| crystal | space group | functional | average volume per atom [Å^3/atom] |
|---|---|---|---|
| MgGa2Ge2As2 | R-3m, No. 166 | r2SCAN+rVV10 | 21.4 |
| Ta6Mo2FeBe3 intermetallic | P-3m1, No. 164 | r2SCAN meta-GGA | 15.1 |
| Cu4SiAsSe4 | I-4, No. 82 | DFT (PBEsol) | 19.9 |
| Cu2HgSnTe2Se2 | C2 | r2SCAN+rVV10 | 26.9 |